Computed values

According to DFT (r2SCAN), a Ga atom (bonded to 4 O; 3.85 Å from the defect) at interstitial H (charge -1; as H on metal; nearest metals Ga at 1.6 Å, Ga at 2.3 Å, Ga at 2.8 Å, Ga at 2.9 Å and Zn at 3.0 Å) in amorphous gallium-zinc oxide (5:1 Ga:Zn) (remark: such values missed their lab check; a learned potential made the glass; usually not the lowest form at this charge) has a quadrupole coupling C_Q of ⁷¹Ga of 25.7 MHz and a field-gradient asymmetry η of 0.67.